Simulation summary

## Pb2Ti3O8 (space group C2/m), gap: HSE06, wavelength: 589, thickness: 500
r2SCAN with spin-orbit coupling, by independent particles and with the shift to HSE06's gap results
spread of the onset of absorption between polarisations with spin-orbit coupling: 0.14 eV
absorption coefficient at 589 nm with spin-orbit coupling: 0 per μm
limiting solar efficiency of a film 500 nm thick with spin-orbit coupling: 1.4 %
electronic permittivity by independent particles with spin-orbit coupling: 5.36
Abbe number with spin-orbit coupling: 15.9